Simulation summary

HSE06 (relaxed in HSE06) gives amorphous InGaZnO₄ with one O atom replaced by N (at an O site originally bonded to Ga at 1.83 Å, Zn at 1.93 Å, Zn at 1.96 Å) (remark: a learned potential made the glass; not checked against measurements, and a related check on crystals missed; one site in one model; includes a lasting rearrangement of the glass) an effective correlation energy U of 0.78 eV.
r²SCAN on r²SCAN+rVV10 geometries predicts that a C atom (in C10H24N3W; bonded to 3 H and N; one of 2 alike) of the adsorbed product of the step O-H* + W(NtBu)2(NMe2)2 → O-W(NtBu)2(NMe2)* + HNMe2 on silanol-terminated SiO₂ (α-cristobalite, (101) face) with 4.9 single ≡Si–OH sites per nm² (coverage 0.61 per nm²) (remark: the product may have lower forms) has a Bader charge of C (ground state) of 0.37 e, a Bader charge of C (with the core hole, counting its charge) of -0.78 e, an adsorbate's gain of Bader electrons with the core hole (which overstates the charge transfer) of 0.09 and a range of the initial-state C 1s shifts over the like atoms (highest less lowest) of 0.10 eV.